CsCl-type RuSi [No. 221], +1.5% uniaxial strain parallel to [110] / PET-OMAD-S (machine-learned potential) / V/N 12.4 A^3/atom
D022 VAl3, -1.6% uniaxial strain parallel to [110] / PBE / V/N 14.5 A^3/atom
AuInBi [P4/nmm] / r²SCAN / V/N 26.5 A^3/atom
Ti2AlN [P63/mmc] / PBE / V/N 13.2 A^3/atom